DFT results

[PBEsol] Nb4O5 (P42/nmc), hafnium atom occupying a niobium lattice site, 1 out of 16 (remark: doubtful: this method may have relaxed the cell to another structure than the given one): density of states within about 0.4 eV of the Fermi level = 0.344 states/eV per atom